Simulation summary

crystal	symmetry	system	method	remark	result
bare monoclinic ZrO2(-111)	-	F atom (bonded to Zr of the surface) of reacted hexafluorobutadiene (split into C4F4 (on O and Zr) and 2 × F (on Zr)), coverage 0.75 per nm²	HSE06 ΔSCF on r2SCAN+rVV10 geometries	its lab check passed, but had no case like this; other products may be lower	core-level F 1s binding energy (from the vacuum level of the adsorbate-free surface, calibrated to one measured line) 688.72 eV
SiCl₃_ads → SiCl₂_ads + Cl_ads on silicon-terminated tetragonal MoSi₂(112)	-	-	optB88-vdW//rev-vdW-DF2	not checked against measurements	reaction energy (each species adsorbed separately) -0.26 eV
β-N₄Si₃	-	Pd_Si defect, overall spin moment 1 μB when the defect charge is -3, 0 μB when it is -4	hybrid DFT (HSE06)	an unsure charge correction; such barriers missed their lab check, and real ones can be far lower	classical capture barrier from the configuration-coordinate curves (electron capture at charge -3) 0.00 eV; Marcus capture barrier (electron capture at charge -3) 0.00 eV
hydroxylated α-Al₂O₃(0001) slab bearing 15.3 bridging OH per square nanometer of surface	-	band of the bend of OH bonded to two Al and Hf (the lower in wavenumber of 2 such; 2 modes per cell) at the reacting site before the step O-HfCl3* + H2O → O-HfCl2(OH)* + HCl (earlier: HfCl4 binds at O-H and loses Cl as HCl), simulation cell of 1.4 nm²	DFT-PBEsol	not checked against measurements; less sure, as it couples to atoms that were held; rough, from few k-points	infrared intensity (per cell, summed over both in-plane directions) 880 km/mol
hydrogenated amorphous carbon (a-C:H) with 36% H (modelled as C96H54)	-	reaction C=C + H2O → C(OH)-CH of one molecule with one C=C bond, at one 1.35 Å bond picked for a low transition state, with the attacked C bonded to 3 C, and the double bond's other C to 3 C at angles of 109° and 115° to the bond	rev-vdW-DF2 on r2SCAN+rVV10 geometries	the same calculation in r2SCAN+rVV10 missed its lab check on reaction energies; the glass is a bond-switching model	reaction energy (from the free gas and the empty glass, negative if favourable) 0.19 eV
Ir(111)-(2×2)-O (θ = 1/4, fcc sites)	-	O atom (bonded to H, and to Ir of the surface) of intact adsorbed OH, 0.98 nm⁻² coverage	PBEsol ΔSCF on r2SCAN+rVV10 geometries	-	core-level O 1s binding energy (from the Fermi level, calibrated to one measured line) 529.66 eV
pristine RuAl(110)	-	F atom (bonded to Si, and to Al of the surface; one of 2 alike) of intact adsorbed SiF4, 1.00 nm⁻² coverage	r2SCAN+rVV10	partly dissociated, with a bond stretched by over 18%; at best metastable, as a reacted form is lower	bond length F-Si 1.87 Å; bond length F-Al (to the surface) 1.87 Å; height above the adsorbate-free surface's top heavy atom 2.0 Å
a-SiO₂ (4.1 OH/nm²)	-	adsorbed product of the step O-H* + SiMe3Cl → O-SiMe2Cl* + CH4, 0.69 nm⁻² coverage	r2SCAN on r2SCAN+rVV10 geometries	one small patch, and a learned potential made the glass; the surface is metastable, as it has a lower form; the product may have lower forms	shift of the vacuum level by the adsorbate (relative to the adsorbate-free surface) -0.24 eV
substitutional hydrogen on an oxygen site, H_O, in amorphous indium gallium zinc oxide (In:Ga:Zn = 1:2:1)	-	site mean	hybrid DFT (HSE06)	a learned potential made the glass; not checked against measurements	reaction energy per H of filling the vacancy from H2 gas (negative if favourable) (charge 0 when empty and +1 when filled, Fermi level at the conduction band minimum) -0.28 eV; reaction energy per H of filling the vacancy from H2 gas (negative if favourable) (charge +2 when empty and +1 when filled, Fermi level at the conduction band minimum) -0.72 eV
Ru solute at the Σ9 (111)/(-1-15)[1-10] asymmetric tilt GB in fcc Cu	-	on a Cu site at a distance of 3.4 Å from the grain boundary plane, 1 solute atom per 1.00 nm² of boundary	DFT (r2SCAN)	this method missed its lab check	segregation energy from a substitutional site in bulk Cu (negative if bound) -0.03 eV
surface reaction ScCl₂* + H* ⟶ ScCl* + HCl* on the Al/Sc-terminated Al₃Sc(111) slab	-	-	harmonic transition-state theory on RPBE//rev-vdW-DF2	only an estimate, as no saddle converged	log10 of the forward rate constant in s⁻¹ (200 °C, per site at unit coverages) -12.5; log10 of the forward rate constant in s⁻¹ (300 °C, per site at unit coverages) -7.7; log10 of the forward rate constant in s⁻¹ (400 °C, per site at unit coverages) -4.3; log10 of the backward rate constant in s⁻¹ (300 °C, per site at unit coverages) 12.7
SiBr₂I on Si-terminated TiSi(210) (b < c < a setting)	-	-	r2SCAN+rVV10//rev-vdW-DF2	the same calculation in rev-vdW-DF2 missed its lab check; some starts fell apart, so it may be short-lived	formation energy (against HBr(g), SiH4(g), HI(g) and H2(g)) -4.27 eV
reaction 3 AlH3(N(CH3)3)(g) + Ni(CH2CHCH2)2(g) → NiAl3(s) + 3 N(CH3)3(g) + 2 CH3CHCH2(g) + 7/2 H2(g)	-	-	rev-vdW-DF2	this method missed its lab check, putting depositions too far uphill	electronic reaction energy -3.26 eV; reaction free energy with each gas at 1 bar (200 °C) -6.00 eV; reaction free energy with each gas at 1 bar (300 °C) -6.57 eV; reaction free energy with each gas at 1 bar (400 °C) -7.14 eV
a shorted capacitor of tetragonal (P4mm) BaTiO3 (001) between SrO-ended SrIrO3(001) electrodes	-	17 cation planes thick, ending in TiO2, cubic perovskite SrIrO3 strained to fit the film, abrupt single-domain model, planes counted from the interface that the polarization points away from	r2SCAN+rVV10	not checked against measurements	mean cation Bader charge in cation plane 13 2.30 e; mean cation Bader charge in cation plane 14 1.56 e; mean cation Bader charge in cation plane 15 2.30 e; mean cation Bader charge in cation plane 16 1.56 e; mean cation Bader charge in cation plane 17 2.29 e
Co adatom on free-standing 1H-WSe₂ monolayer with a WSe_6 vacancy, one W removed with all six nearest Se	-	-	rev-vdW-DF2 on r2SCAN+rVV10 geometries	the same calculation in r2SCAN+rVV10 missed its lab check; the empty opening is metastable	binding energy (at its deepest site, against the free atom, positive if bound) 4.99 eV; energy relative to an adatom on the pristine sheet (at its deepest site) -2.92 eV
indiffusion of atomic boron at the aluminum/nickel-terminated NiAl(110) surface	-	B at 1.4 at./nm², from its strongest binding site on the surface to its strongest within 2.15 Å below it	RPBE on rescaled rev-vdW-DF2 geometries	not checked against measurements	overall barrier (without zero-point energy) 0.82 eV
the reactant complex of the gas-phase ligand exchange AlCl3 + SiH2I2 → AlCl2I + SiH2ClI	-	singlet	ωB97X-D3(BJ)	-	Al-Cl distance (bond that the reaction breaks) 2.11 Å; Al-Cl Mayer bond order (bond that the reaction breaks) 1.12; Si-I distance (bond that the reaction breaks) 2.47 Å; Si-I Mayer bond order (bond that the reaction breaks) 0.99; Al-I distance (bond that the reaction forms) 2.72 Å; Al-I Mayer bond order (bond that the reaction forms) 0.50
H₃PO₄-facilitated water attack on cluster-modeled SiCN (Si(CH₃)(OH)₂-NHSiH₃) with Si-N bond rupture in an aqueous medium	-	3 extra explicit H2O, [etchant] = 1 M, associative pathway	B3LYP-D4/C-PCM	this method missed its lab check; ωB97M-V's Si-N barriers are far below those from measured etch rates	Gibbs energy rise at 25 °C (between the two points that set ωB97M-V's barrier) 41.8 kJ/mol
cubic In₂O₃	-	C_O defect, charge state -1, 1 unpaired electron, free-carrier scattering neglected, defect concentration 1 × 10²⁰ cm⁻³, T = 300 K, RTA	r2SCAN + T-matrix and Boltzmann transport	this method missed its lab check on dopants that give free carriers; the defect's scattering is probably a little low; leaves out scattering by the defect's spin or reorientation; the change in the bonds probably reaches beyond the atoms calculated	phonon frequency (below which 50% of the heat is carried) 1.5 THz; phonon mean free path (below which 50% of the heat is carried) 130 nm
complexation of aqueous [Zr(OH)₄(H₂O)₂] by NH₂OH to form [Zr(NH₂O)(OH)₃(H₂O)₂] with loss of H₂O	-	ligand, in any protonation state: hydroxylamine	PBE0-D3(BJ)/SMD//B3LYP-D4 with no outer waters	not checked against measurements, and ωB97M-V/SMD's mean absolute error on binding constants is 8.1 log units	log10 of the equilibrium constant at 25 °C 2.0
monoclinic (P21/c) Hf0.5Zr0.5O2	-	clamped to the polar phase's (011) plane at +2% biaxial strain, in its own lowest orientation, one quasi-random Hf16Zr16O64 cell	DFT (r2SCAN)	not checked against measurements	mean static permittivity (at fixed strain) 21.1; static permittivity normal to the film (at fixed strain, with its long axis at about 45° to the film's normal, its twofold axis in the film's plane and the normal within its obtuse angle) 22.5; mean optical permittivity 4.92; lowest principal static permittivity (at fixed strain) 18.4; middle principal static permittivity (at fixed strain) 22.0; highest principal static permittivity (at fixed strain) 22.8
amorphous InGaZnO₄ with a low mass density of 4.75 g cm⁻³	-	In atom (bonded to 5 O; 3.56 Å from the defect) at interstitial H (charge -1; as H on metal; nearest metals Ga at 1.6 Å, Zn at 2.4 Å, Ga at 3.3 Å, Zn at 3.4 Å and Zn at 3.5 Å)	HSE06 on r2SCAN geometries	such values missed their lab check, which had only other elements; a learned potential made the glass; usually not the lowest form at this charge	quadrupole coupling C_Q of ¹¹⁵In 356 MHz
gas-phase reaction e + SbOBr → SbO + Br⁺ + 2e	-	-	ωB97M-V//ωB97X-D3(BJ)	not checked against measurements	thermochemical threshold energy at 0 K 14.47 eV
rhombohedral Sb₂Te₃	No. 166	Ga_Sb defect	DD-RSH-CAM	a further charge may be stable; this method missed its lab check	highest stable charge 0.00 e